Computed values

According to HSE06, IrW (Cmmm, No. 65) (+3% shear, axes [001] and [100]) has a theoretical band gap Eg of 0.00 eV.

According to SevenNet-l3i5+D3(BJ) (machine-learned potential), TiAl2BaO6 (R-3, No. 148) (remark: without LO-TO splitting) has a highest Γ-point phonon frequency of 644 cm⁻¹.

According to rev-vdW-DF2, PF3 (Ama2, No. 40) (at 8 GPa) has a theoretical band gap Eg of 5.43 eV.

According to optB88-vdW, C22H12N2O2S (P-1, No. 2) (remark: doubtful) has an average electron effective mass of 5.36 mₑ.

According to PET-OMat-S (machine-learned potential), Fe4V3TiTa4 (P2/m, No. 10) has a G_VRH of 71.73 GPa, a Young's modulus (Voigt–Reuss–Hill average) of 191.3 GPa, a Poisson's ratio (Voigt–Reuss–Hill average) of 0.333, a polycrystalline longitudinal sound velocity of 5.061 km/s, a vt (polycrystal) of 2.530 km/s and a θD from the mean sound velocity of 349.2 K.

According to PBEsol+D3, BSe (R-3m) (at 3 GPa) has a directional harmonic mean hole mass ⟨1/mh*⟩⁻¹ of 0.469 mₑ.

According to PBEsol+SOC, CuFeTa2 (P4/mmm, No. 123) (constrained to the Hf2FeCu lattice) has a theoretical band gap Eg of 0.00 eV.

According to r²SCAN, CoBaS2O8 (R-3, No. 148) has a volumetric mass density of 4.272 g/cc, an average nearest-neighbor distance of 1.645 Å, a unit-cell edge length a of 4.888 Å, a lattice constant c of 21.89 Å and an average distance from the Co site to its 6 nearest neighbors of 2.090 Å.

At the WC level, BeLi2Si (F-43m, No. 216) shows a formation energy per atom of -0.17 eV/atom.

At the rev-vdW-DF2 level, ordered Sn0.5Si0.5C3 (Amm2, No. 38) (+1% [010] uniaxial strain) shows a 193 nm refractive index of 1.212 and an extinction coefficient k at 193 nm of 1.074.

At the rev-vdW-DF2 level, Sc4Se4TeS (C2/m, No. 12) shows a formation energy per atom of -1.63 eV/atom.

According to GGA-PBEsol, AlKSe2 (I-42d, No. 122) has a C44 of 14.04 GPa, a G_VRH of 7.17 GPa, a Young's modulus (Voigt–Reuss–Hill average) of 19.76 GPa, a Poisson's ratio (Voigt–Reuss–Hill average) of 0.378, a polycrystalline longitudinal sound velocity of 3.325 km/s and a vt (polycrystal) of 1.474 km/s.

At the GFN1-xTB (tight binding) level, AlB4N5 (I-4, No. 82) (-3% [001] uniaxial strain) shows a volume of 6.8 A^3/atom.

According to r²SCAN, GaNbZrC (P3m1, No. 156) has a volume of 15.6 A^3/atom.

At the r2SCAN+rVV10 level, ordered Ge1.5Si0.5C3 (R3m, No. 160) shows a formation energy per atom of 0.81 eV/atom.

According to r²SCAN, NiFr2H4 (I4/mmm, No. 139) (remark: doubtful) has a directional harmonic mean hole mass ⟨1/mh*⟩⁻¹ of 7.207 mₑ.

According to r²SCAN, CuSc2Mg2 (I4/mmm, No. 139) has an incompressibility of 58 GPa.

According to r²SCAN, ScYLi2S4 (P2/m, No. 10) (constrained to the Li2YScSe4 lattice) has an incompressibility of 30 GPa.

At the MACE-MPA-0 (machine-learned potential) level, CoNi3Al2 (P4mm) shows a formation energy per atom of -0.38 eV/atom.

According to PBEsol+SOC, EuFCl (P4/nmm) (-1% uniaxial strain along [001]) has a largest single-site spin moment (m_max) of 6.639 μB and a largest magnitude of the atomic orbital moment μL of 0.054 μB.

At the LDA level, SnTlCsF6 (P312, No. 149) (remark: doubtful: it includes the strain energy of another functional's geometry) shows a formation energy per atom of -2.61 eV/atom.

At the GGA-PBEsol level, Co5Mn3 (Pmm2, No. 25) (+1.5% isotropic strain within the (001) plane) (remark: doubtful) shows a strain energy Es of 7.942 meV per atom.

At the GGA-PBEsol level, Li2BeSn (F-43m) shows an incompressibility of 53 GPa.

At the HSE06 level, Ni3Ba2Sb2O2 (I4/mmm, No. 139) (remark: doubtful) shows a largest single-site spin moment (m_max) of 0.896 μB.

According to Hartree-Fock, Zn6HgS7 (R3m, No. 160) has a theoretical direct band gap of 8.477 eV.

At the SG4 level, Sn2ZrS6 (P-3m1, No. 164) shows a directional harmonic mean hole mass ⟨1/mh*⟩⁻¹ of 0.989 mₑ.

According to PET-OMat-S (machine-learned potential), Sr3SnGe5P6 (Cm) has a G_VRH of 30.77 GPa, a Young's modulus (Voigt–Reuss–Hill average) of 74.74 GPa, a Poisson's ratio (Voigt–Reuss–Hill average) of 0.214, a polycrystalline longitudinal sound velocity of 4.396 km/s, a vt (polycrystal) of 2.650 km/s and a θD from the mean sound velocity of 304.5 K.

According to WC, CoTaSi (F-43m, No. 216) has a volume of 14.5 A^3/atom.

At the PET-OMat-S (machine-learned potential) level, GaCu8 (I4/mmm, No. 139) shows a C44 of 68.48 GPa, a Poisson's ratio (Voigt–Reuss–Hill average) of 0.348, a polycrystalline longitudinal sound velocity of 4.707 km/s, a vt (polycrystal) of 2.270 km/s and a θD from the mean sound velocity of 330.5 K.

According to HSE06, NbCu2 (P6/mmm) has a theoretical band gap Eg of 0.00 eV.

At the LDA level, CSe2 (Cmce, No. 64) (at 0.5 GPa) (remark: doubtful: it relaxed to a cell whose proportions differ from the given one's by over 8%) shows a volume of 23.8 A^3/atom.

According to GGA-PBEsol, Zn2CaO3 (P3m1, No. 156) has a unit-cell edge length a of 3.362 Å, a lattice constant c of 8.276 Å, a volumetric mass density of 4.485 g/cc, an average nearest-neighbor distance of 1.999 Å, a shortest Zn–X distance (X in the first shell) of 1.949 Å and a distance from zinc to the furthest atom in its first coordination sphere of 2.037 Å.